amorphous SiO2 with 4.1 OH per nm², reaction O-H* + Ru(tmm)(CO)3 → O-Ru(CO)3(tmm·H)* (Ru(tmm)(CO)3 = tricarbonyl(trimethylenemethane)ruthenium) at a full inhibitor layer of butyl(dimethylamino)dimethylsilane (bound by SiMe2(nBu)(NMe2) + H* → SiC6H15* + C2H7N; 2.1 per nm²), 1.45 nm² cell; rev-vdW-DF2//r2SCAN+rVV10 (remark: not checked against measurements; from a constrained structure, not a true saddle; one patch of a glass that a learned potential made; the slab has a lower form); ΔE‡ relative to the separated reactants 1.12 eV; activation energy E_a referenced to the adsorbed state 1.51 eV; transition-state energy difference between the inhibited and uninhibited surfaces (inhibited − uninhibited, each at its best site) 0.88 eV